Simulation summary

Within harmonic transition-state theory on rev-vdW-DF2, HCOOH(ad) → HCOO(ad) + H(ad) on EtCp/Rh(111) (EtCp precoverage 1.9 × 10¹⁴ cm⁻²) (periodic surface cell of 1.57 square nanometres) (remark: this method missed its lab check on clean surfaces' barriers; any barrier to entering the layer is left out) is found to have a log10 of the reaction probability per collision from the gas (300 °C, if the layer doesn't block it) of 0.0. Ir(CH₂CHCH₂)₃* dissociation into Ir(CH₂CHCH₂)₂* and CH₂CHCH₂* on O-precovered Ir(111) (5.0 O/nm²) (periodic surface cell of 1.61 square nanometres) was studied in harmonic transition-state theory on RPBE//rev-vdW-DF2 (remark: any barrier to entering the layer is left out; DFT didn't follow the whole path; may be too fast, as any rise to the separated fragments isn't counted), where its log10 of the reaction probability per collision from the gas (300 °C, if the layer doesn't block it) equals -11.4. Within harmonic transition-state theory on r²SCAN+rVV10//rev-vdW-DF2, the reaction SiH₃CH₃* → CH₃* + SiH₃* on Si-terminated tetragonal MoSi₂(112) precovered with 16.9 F per nm² (periodic surface cell of 1.24 square nanometres) (remark: the same calculation in rev-vdW-DF2 missed its lab check on clean surfaces' barriers; the layer has a lower arrangement that the search missed; the surface itself rearranges; the layer rearranges into a higher form than its reference, and a lower one may exist; may include a further rebuilding of the surface) is found to have a log10 of the reaction probability per collision from the gas (300 °C, if the layer doesn't block it) of -33.7. Within harmonic transition-state theory on optB88-vdW//rev-vdW-DF2, the reaction SiH₂I₂* → SiH₂I* + I* on Si-terminated NbSi₂(101̄2) precovered with 7.8 CH₃ per nm² (periodic surface cell of 1.53 square nanometres) (remark: the same calculation in rev-vdW-DF2 missed its lab check on clean surfaces' barriers; the saddle has no imaginary mode on a rigid slab; the surface itself rearranges; the layer rearranges into a higher form than its reference, and a lower one may exist; may include a further rebuilding of the surface; any barrier to entering the layer is left out; an earlier saddle may be higher) is found to have a log10 of the reaction probability per collision from the gas (300 °C, if the layer doesn't block it) of -8.9. the reaction Ru(C6H6)(chd)* → Ru(cyclo[CCHCHCHCHCH])(chd)* + H* on Ru(10-15) precovered with 11.8 H per nm² (1.69 nm² cell, chd: 1,3-cyclohexadiene) was studied in harmonic transition-state theory on rev-vdW-DF2 (remark: this method missed its lab check on clean surfaces' barriers; may be too fast, as any rise to the separated fragments isn't counted), where its log10 of the reaction probability per collision from the gas (300 °C, if the layer doesn't block it) equals 0.0. Within harmonic transition-state theory on RPBE//rev-vdW-DF2, the decomposition of MoO₂Cl₂* to MoOCl₂* + O* over silicon-terminated Mo₃Si(110) with preadsorbed chlorine (7.4 atoms/nm²) (periodic surface cell of 1.35 square nanometres) (remark: the layer rearranges into a higher form than its reference, and a lower one may exist; any barrier to entering the layer is left out; may be too fast, as any rise to the separated fragments isn't counted) is found to have a log10 of the reaction probability per collision from the gas (300 °C, if the layer doesn't block it) of -24.3. Within harmonic transition-state theory on rev-vdW-DF2, SiH₂Cl₂* dissociation to SiH₂Cl* + Cl* on the Ni/Si termination of NiSi(111), EtCp-precovered at 1.9 nm⁻² (periodic surface cell of 1.54 square nanometres) (remark: this method missed its lab check on clean surfaces' barriers; any barrier to entering the layer is left out; only an estimate, as no saddle converged) is found to have a log10 of the reaction probability per collision from the gas (300 °C, if the layer doesn't block it) of -0.5. Within harmonic transition-state theory on r²SCAN+rVV10//rev-vdW-DF2, the SiH₄* → SiH₃* + H* step on IrSi(011) with Si termination, axes b < a < c, and 8.9 Cl per nm² preadsorbed (periodic surface cell of 1.57 square nanometres) (remark: the same calculation in rev-vdW-DF2 missed its lab check on clean surfaces' barriers; any barrier to entering the layer is left out) is found to have a log10 of the reaction probability per collision from the gas (300 °C, if the layer doesn't block it) of -4.1. the reaction Al(CH3)2Cl* → Al(CH3)Cl* + CH3* on Al-terminated γ-TiAl(110) precovered with 6.6 I per nm² (periodic surface cell of 1.37 square nanometres) was studied in harmonic transition-state theory on r²SCAN+rVV10//rev-vdW-DF2 (remark: the same calculation in rev-vdW-DF2 missed its lab check on clean surfaces' barriers; the saddle has no imaginary mode on a rigid slab; the surface itself rearranges; the layer rearranges into a higher form than its reference, and a lower one may exist; may include a further rebuilding of the surface; the slab's lower magnetic state isn't used; may be too fast, as any rise to the separated fragments isn't counted), where its log10 of the reaction probability per collision from the gas (300 °C, if the layer doesn't block it) equals -14.9. Within harmonic transition-state theory on RPBE//rev-vdW-DF2, the reaction SiHCl₃* → SiCl₃* + H* on Si-terminated TaSi₂(101̄2) precovered with 7.9 CH₃ per nm² (periodic surface cell of 1.53 square nanometres) (remark: the layer has a lower arrangement that the search missed; the surface itself rearranges; the barrier may be too low, as DFT didn't follow the whole path; may be too fast, as any rise to the separated fragments isn't counted) is found to have a log10 of the reaction probability per collision from the gas (300 °C, if the layer doesn't block it) of -18.3. the reaction Al(N(CH3)2)3* → Al(N(CH3)2)2* + N(CH3)2* on Al/Sc-terminated Al3Sc(111) precovered with 2.0 Me-amd per nm² (2.03 nm² cell, Me-amd: N,N'-dimethylacetamidinate) was studied in harmonic transition-state theory on RPBE//rev-vdW-DF2 (remark: may be too fast, as any rise to the separated fragments isn't counted), where its log10 of the reaction probability per collision from the gas (300 °C, if the layer doesn't block it) equals -24.4. CH₃CH(CH₃)OH* → CH₃CH(CH₃)O* + H* on Mo(110) precovered with 8.0 Cl/nm² (periodic surface cell of 1.12 square nanometres) was studied in harmonic transition-state theory on optB88-vdW//rev-vdW-DF2 (remark: the same calculation in rev-vdW-DF2 missed its lab check on clean surfaces' barriers; any barrier to entering the layer is left out; may be too fast, as any rise to the separated fragments isn't counted), where its log10 of the reaction probability per collision from the gas (300 °C, if the layer doesn't block it) equals -5.5. Within harmonic transition-state theory on r²SCAN+rVV10//rev-vdW-DF2, Al(C₂H₅)₃* → Al(C₂H₅)₂* + C₂H₅* on C₂H₅-precovered (4.4 nm⁻²) Al/Co-terminated CoAl(110) (periodic surface cell of 0.91 square nanometres) (remark: the same calculation in rev-vdW-DF2 missed its lab check on clean surfaces' barriers; the layer rearranges into a higher form than its reference, and a lower one may exist; getting through the layer probably has a higher barrier; the slab's lower magnetic state isn't used; may be too fast, as any rise to the separated fragments isn't counted) is found to have a log10 of the reaction probability per collision from the gas (300 °C, if the layer doesn't block it) of -6.0. the reaction Si₂Cl₆* → SiCl₂SiCl₃* + Cl* on Si-terminated CoSi₂(111) precovered with 3.6 CO per nm² (periodic surface cell of 1.12 square nanometres) was studied in harmonic transition-state theory on RPBE//rev-vdW-DF2 (remark: may be too fast, as any rise to the separated fragments isn't counted), where its log10 of the reaction probability per collision from the gas (300 °C, if the layer doesn't block it) equals -22.8. the surface reaction HCl(ads) → Cl(ads) + H(ads) on tetragonal WSi₂(112) (Si-terminated, F precoverage 12.1 nm⁻²) (periodic surface cell of 1.24 square nanometres) was studied in harmonic transition-state theory on optB88-vdW//rev-vdW-DF2 (remark: the same calculation in rev-vdW-DF2 missed its lab check on clean surfaces' barriers; the layer has a lower arrangement that the search missed; the surface itself rearranges; the layer rearranges into a higher form than its reference, and a lower one may exist; the search may have missed a lower arrangement of the layer; may include a further rebuilding of the surface; the saddle is mainly another motion than the bond's breaking), where its log10 of the reaction probability per collision from the gas (300 °C, if the layer doesn't block it) equals -6.2. Al(C₂H₅)₃* → Al(C₂H₅)₂* + C₂H₅* over NiAl(110) terminated by Al and Ni, iPr-amd precoverage 1.2 nm⁻² (1.64 nm² cell, iPr-amd: N,N'-diisopropylacetamidinate) was studied in harmonic transition-state theory on rev-vdW-DF2 (remark: this method missed its lab check on clean surfaces' barriers; an earlier saddle may be higher; may be too fast, as any rise to the separated fragments isn't counted), where its log10 of the reaction probability per collision from the gas (300 °C, if the layer doesn't block it) equals -4.6.